{"compound": "orthorhombic NiGe", "system": "+0.8% biaxial strain in the (010) plane", "method": "PBE", "calculated band gap [eV]": 0.00}
{"compound": "AlGa2InO6", "space_group": "#8", "system": "+0.5% biaxial strain in the (001) plane", "method": "HSE06@PBE", "calculated band gap [eV]": 4.03}
{"compound": "Ba2Cs2Cl3I3", "space_group": "#47", "method": "HSE06@PBE", "calculated band gap [eV]": 4.68}
{"compound": "Y2La4O9", "space_group": "#12", "system": "-2.25% biaxial strain in the (100) plane, other dimensions held", "method": "PBEsol", "calculated band gap [eV]": 3.74}